Calculated properties

We ran DFT-r2SCAN on an O atom (bonded to 1 In, 1 Ga and 1 Zn; 3.65 Å from the defect) at an O vacancy (charge 0; the missing O was bonded to 1 In, 1 Ga and 2 Zn; nearest metals Ga at 1.7 Å, Zn at 1.8 Å, Zn at 2.3 Å, In at 2.4 Å and Zn at 3.2 Å) in amorphous InGaZnO4 (remark: not checked against measurements; a learned potential made the glass; with the core hole its sign may differ) and found that its ΔEB(O 1s, initial state) with respect to the pristine-film O average is -0.92 eV and its initial-state ΔBE(O 1s) vs. the same atom without the defect is -0.22 eV.
When an O atom (neighbours Zn at 1.94 Å (which has 4 O), In at 2.05 Å (5 O), In at 2.16 Å (5 O)) in amorphous phase of In-Ga-Zn-O with 4:2:3 cation stoichiometry (pristine, quenched model 1, 1 eV broadening, energies calibrated against the measured ZnO peak) is calculated with r2SCAN with half a core hole (remark: such values missed their lab check; a learned potential made the glass), the photon energy of the 5th of 5 absorption maxima at the oxygen K edge is 546.0 eV.
We ran ωB97M-V//ωB97X-D3(BJ) on the gas-phase dissociation ZnPh2⁺ → ZnPh⁺ + Ph (remark: not checked against measurements) and found that its dissociation energy at 0 K is 2.08 eV.
When MoO adsorbed on the Mo(110) surface precovered with 10.7 × 10^14 O atoms/cm² (surface cell area 1.12 nm²) is calculated with r2SCAN+rVV10//rev-vdW-DF2 (remark: the same calculation in rev-vdW-DF2 missed its lab check on clean surfaces; the layer rearranges into a higher form than its reference, and a lower one may exist; an adsorbed state may be short-lived; the layer has a lower arrangement that the search missed), the energy of formation from Mo(s), H2O(g) and H2(g) is 0.77 eV and the adsorption energy penalty vs. the clean surface (positive = weaker binding) is 1.06 eV.
We ran DFT-r2SCAN on Hf0.5Zr0.5O2 with the monoclinic P21/c structure, Ga acceptors on 6.25% of the cation sublattice, O-site vacancies (1.56%) providing charge compensation (lattice-matched to the polar phase's (001) plane under 0% biaxial strain, own minimum-energy orientation, cation disorder from a single Hf15Zr15Ga2O63 SQS) (remark: not checked against measurements) and found that its film energy relative to the polar orthorhombic phase (Pca2_1) film is -38.1 meV per formula unit.
We ran a collision-limit estimate on ωB97M(2)//PBE0-D3(BJ) with Lindemann falloff on the gas-phase reaction SiBr2I2 → SiBr2I + I (remark: not checked against measurements) and found that its log10(k_max / s⁻¹) at 300 °C in 100 Pa N2, with k_max an upper bound on the rate constant is -10.3.
We ran optB88-vdW//rev-vdW-DF2 on TiCl3(a) → TiCl2(a) + Cl(a) on Si-terminated C54-TiSi2(111) with 13.2 atoms/nm² of predeposited Si (surface cell area 1.36 nm²) (remark: the same calculation in rev-vdW-DF2 missed its lab check on clean surfaces' barriers; the surface itself rearranges; an adsorbed state may be short-lived; the search may have missed a lower arrangement of the layer) and found that its reverse reaction barrier with respect to separately adsorbed products is 0.83 eV.
When interstitial oxygen in amorphous indium zinc oxide (In:Zn = 1:3) (site where the 0 charge state forms a peroxide anion, one O coordinated to three Zn at 1.98, 2.04 and 2.42 Å, the other to two Zn at 1.98 and 2.04 Å) is calculated with DFT-HSE06 (remark: a learned potential made the glass; not checked against measurements, and a related check on crystals missed; a single hole may be bound too weakly; one site in one model), the (0/-) CTL below the CBM is -0.41 eV, the (-/2-) CTL below the CBM is 1.10 eV, the acceptor ionization energy (0/-) is 2.48 eV and the (-/2-) CTL above the VBM is 0.97 eV.
We ran DFT-r2SCAN on cleavage along the (100) plane of cubic Nb (columbium) in Im-3m (cut across the 1.65 Å interlayer gap) and found that its cleavage stress σ at an opening of 0.15 Å (unrelaxed) is 12.0 GPa, its cleavage stress σ at an opening of 0.3 Å (unrelaxed) is 20.5 GPa, its cleavage stress σ at an opening of 0.45 Å (unrelaxed) is 25.6 GPa, its cleavage stress σ at an opening of 0.6 Å (unrelaxed) is 28.4 GPa, its cleavage stress σ at an opening of 0.8 Å (unrelaxed) is 29.4 GPa and its cleavage stress σ at an opening of 1.05 Å (unrelaxed) is 26.9 GPa.
We ran r2SCAN (VASP) on Sn on Ga's site at the antiphase boundary on (110) in GaP in F-43m (after sliding sideways from the ideal structure, charge +1) (remark: not checked against measurements) and found that its segregation energy at the site closest to the fault plane (negative = bound) is -0.325 eV.
We ran RPBE//rev-vdW-DF2 on the surface reaction RhF2_ads → RhF_ads + F_ads on RhAl(110), Al/Rh termination (remark: further bonds break past the saddle) and found that its energy barrier for the surface reaction from the adsorbed initial state is 0.42 eV.
We ran DFT-r2SCAN on wurtzite-structure GaN with 18.8% cation-site occupancy by germanium and 6.25% charge-compensating metal-site vacancies (no applied stress, one quasirandom Ga36Ge9N48 supercell, single-domain homogeneous reversal by way of the h-BN-type structure) (remark: the same calculation in r2SCAN+rVV10 missed its lab check; real films switch at far lower fields) and found that its ideal coercive field from the steepest point of the switching energy profile, forward is 38.2 MV/cm and its intrinsic coercive field from the maximum slope of the switching path, backward is 38.5 MV/cm.
When a slab model of the monoclinic HfO2 (111) surface (P21/c, free-standing, 2 cation layers) (bare surfaces) is calculated with r2SCAN+rVV10 (remark: the same calculation in HSE06 missed its lab check; the k-mesh can miss a band edge), the mean bulk-based ionization potential (IP) of the top and bottom surfaces is 7.34 eV.
We ran DFT-r2SCAN on an O atom (bonded to 2 In, 1 Ga and 1 Zn at 1.92 to 2.28 Å) in amorphous In-Ga-Zn oxide (In:Ga:Zn = 5:1:3) (defect-free, quenched sample 1) (remark: such values missed their lab check; a learned potential made the glass) and found that its nuclear quadrupole coupling constant C_Q of ¹⁷O is -1.82 MHz and its quadrupole asymmetry parameter η is 0.45.
We ran DFT-r2SCAN on a N-on-O substitution in monoclinic gallium sesquioxide (3-fold Ga-coordinated O site, mean distance 1.87 Å, total magnetic moment 1 μB for q = 0 and 0 μB for q = -1, metastable configuration for q = -1) (remark: the host also self-traps holes; such energies were too low in their lab check) and found that its vertical emission energy for radiative hole capture at charge state -1 is 1.15 eV.
When a Si atom (bonded to 4 O at 1.57 to 1.74 Å; 2.4 Å from the defect's centre; 2.2 Å into the amorphous SiO2 from the interface) at interstitial H (charge +1; 3.0 Å into the amorphous SiO2 from the interface) in a stack of SiO2/Si0.75Ge0.25(110) stack with the Si0.75Ge0.25 coherently strained to silicon is calculated with DFT-HSE06 (remark: one small model of the interface), the ground-state IAO charge of Si is 1.83 e.